Formula, Symmetry, Case, Method, Remark, Surface energy per unit area [J/m^2]
(11-20) CoAl surface, No. 156, 8.0 Å thick layer, PBEsol, -, 1.81
CaPt2AlSi, P4/nmm, "(100) surface, 8.3 Å film", N12, doubtful: it includes the strain energy of another functional's geometry, 1.26
Sc3Ru2Ni, P4/mmm, "(110) surface, 6.7 Å film", r2SCAN, -, 2.04
(001) Sr3MgIn surface, No. 63, 5.8 Å thick layer, HISS, doubtful: it includes the strain energy of another functional's geometry, 0.46